DFT results

Crystal & Space group & System & Theory & Result \\
\hline
ZrCo₂Si₂ & #139 & - & revTPSS & calculated band gap 0.00 eV \\
A15 Mo3Pt & Pm-3n & - & revTPSS & density 13.11 g/cc; D(EF) 0.94 per eV per atom \\
Pd₂Au₃ & #63 & (100) face & r2SCAN & surface energy per unit area 1.33 J m⁻² \\
Ta6Mo5Fe & Immm & (001) surface & r2SCAN & electron work function 4.71 eV \\